A Ga atom (bonded to 4 O; 2.51 Å from the defect) at an O vacancy (charge +2; the missing O was bonded to 3 Ga; nearest metals Ga at 2.1 Å, Ga at 2.4 Å, Ga at 2.5 Å, In at 3.2 Å and Ga at 3.3 Å) in a-InGaO (In:Ga = 1:2) was studied in HSE06 on r²SCAN geometries (remark: such values missed their lab check; a learned potential made the glass; the sign means little, as η is near 1), where its ⁷¹Ga quadrupolar coupling constant C_Q equals 8.5 MHz.
A Ga atom (with a share of the trapped electrons; neighbours O at 1.90, 1.90 and 1.92 Å; nearest metal Zn at 2.34 Å; 1.37 Å from the defect) at an O vacancy (charge 0; the missing O was bonded to 2 Ga and 1 Zn; nearest metals Ga at 1.4 Å, Zn at 1.9 Å, Ga at 2.0 Å, Ga at 3.3 Å and Ga at 3.4 Å) in amorphous Ga-Zn oxide (Ga:Zn = 1:1) was studied in DFT-r2SCAN (remark: such values missed their lab check; a learned potential made the glass), where its ⁷¹Ga quadrupolar coupling constant C_Q equals -16.8 MHz and its quadrupole asymmetry parameter η equals 0.71.
A Ga atom (bonded to 5 O at 1.90 to 1.96 Å) in a-GaZnO (Ga:Zn = 5:1) (sample 8, generated by quenching, no defect introduced) was studied in LAK on r²SCAN geometries (remark: such values missed their lab check; a learned potential made the glass), where its ⁷¹Ga quadrupolar coupling constant C_Q equals 20.6 MHz.
A Ga atom (bonded to 4 O; 3.42 Å from the defect) at an O vacancy holding one H (charge +1; as H on metal; the missing O was bonded to 2 Ga and 1 Zn; nearest metals Ga at 2.1 Å, Zn at 2.4 Å, Ga at 2.5 Å, Ga at 2.6 Å and Zn at 3.2 Å) in a-GaZnO (Ga:Zn = 2:1) was studied in LAK on r²SCAN geometries (remark: such values missed their lab check; a learned potential made the glass), where its ⁷¹Ga quadrupolar coupling constant C_Q equals 20.9 MHz.
A Ga atom (bonded to 4 O; 3.53 Å from the defect) at an O vacancy (charge 0; the missing O was bonded to 2 Ga and 1 Zn; nearest metals Ga at 1.5 Å, Ga at 1.6 Å, Zn at 2.7 Å, Ga at 3.0 Å and Ga at 3.5 Å) in amorphous In-Ga-Zn-O (In:Ga:Zn = 1:4:1) was studied in DFT-r2SCAN (remark: such values missed their lab check; a learned potential made the glass), where its ⁷¹Ga quadrupolar coupling constant C_Q equals 17.5 MHz and its quadrupole asymmetry parameter η equals 0.80.
Within LAK on r²SCAN geometries, a Ga atom (bonded to 4 O; to 5 O without the defect; 3.41 Å from the defect) at interstitial H (charge -1; as H on metal; nearest metals Ga at 1.6 Å, Ga at 1.9 Å, Ga at 2.9 Å, Ga at 3.0 Å and Ga at 3.4 Å) in amorphous Ga2O3 (remark: such values missed their lab check; a learned potential made the glass; usually not the lowest form at this charge; includes a lasting rearrangement of the glass) is found to have a ⁷¹Ga quadrupolar coupling constant C_Q of 17.0 MHz.
A Ga atom (bonded to 5 O; 3.59 Å from the defect) at an O vacancy (charge 0; the missing O was bonded to 3 Ga; nearest metals Ga at 1.4 Å, Ga at 1.7 Å, Ga at 2.1 Å, Ga at 3.1 Å and Ga at 3.6 Å) in amorphous In-Ga oxide (In:Ga = 1:5) was studied in HSE06 on r²SCAN geometries (remark: such values missed their lab check; a learned potential made the glass), where its ⁷¹Ga quadrupolar coupling constant C_Q equals 23.0 MHz.
A Ga atom (bonded to 5 O at 1.89 to 1.98 Å) in amorphous In-Ga-Zn-O (In:Ga:Zn = 1:3:2) (sample 6, generated by quenching, no defect introduced) was studied in LAK on r²SCAN geometries (remark: such values missed their lab check; a learned potential made the glass), where its ⁷¹Ga quadrupolar coupling constant C_Q equals 14.6 MHz.